Computed values

Formula & Space group & System & Theory & Remark & Result \\
\hline
BaCaZnBi₂ (100) surface & Cmc2₁ & 4.8 Å slab & LDA & - & calculated smallest direct gap 1.195 eV \\
TaNb3Mo4 & Pmmm & Pb substituting for Mo (next to 4 Nb and 4 Ta), 1 in 16 & OFR2 & - & density of states within about 0.4 eV of the Fermi level 0.703 states/eV per atom \\
PdAu₄Al & Amm2 & Ag dopant on a Pd site, site fraction 1/6 & r2SCAN+rVV10 & - & density of states within about 0.4 eV of the Fermi level 0.319 states/eV per atom \\
La₈GeSe₄S₃ & R3̄m & neutral Ge self-interstitial, 32-atom host supercell & vdW-DF3-opt2 & - & density of states within about 0.4 eV of the Fermi level 0.455 states/eV per atom \\
GaGeSe & R3̄m & isolated sheet, layer number N = 1 & HISS & - & calculated smallest direct gap 1.694 eV \\
La4PdZn & P4/mcc & - & HISS & doubtful: it relaxed to a cell whose proportions differ from the given one's by over 8% & density of states within about 0.4 eV of the Fermi level 1.050 states/eV per atom \\
NbMo₃ & P4/mmm & neutral Nb vacancy defect, Nb-rich environment, 32 atoms per supercell & r2SCAN+SOC & - & defect formation energy 4.56 eV \\
Ca₂CuGe₂ (010) surface & C2/m & 6.5 Å slab & LDA & - & work function 3.68 eV \\
Zn₈Se₄Te₃S & R3m & - & HSE06 & - & density 5.237 g/cm³; mean distance to the nearest neighbour 2.475 Å; lattice constant a 8.253 Å; lattice constant c 20.22 Å; mean distance from Te to its 4 nearest neighbours 2.608 Å; mean distance from S to its 4 nearest neighbours 2.414 Å \\
Hf₃Ti₉Ga₄N₂ & Fmmm & - & PBEsol & - & energy of formation -0.72 eV/atom \\
rhombohedral CrCl3 & R-3 & Cd substituting for Cr, 1 in 8 & LDA & - & net spin moment of the cell 20 μB; largest spin moment on one atom 2.669 μB \\
Cd₃Zn₂Te₅ & I4̄m2 & - & PBEsol & - & volume 31.6 Å³/atom \\